DFT results

| Crystal | System | Functional | Activation energy for silver migration by the vacancy mechanism along the most favourable path [eV] |
|---|---|---|---|
| wurtz-stannite Ag2CdSiS4 | ion: Ag, by: vacancy, directions: 1 | r2SCAN (on a learned potential's structures, which DFT didn't relax again where its forces were small, with any size correction from that potential's own relaxations) | 0.49 |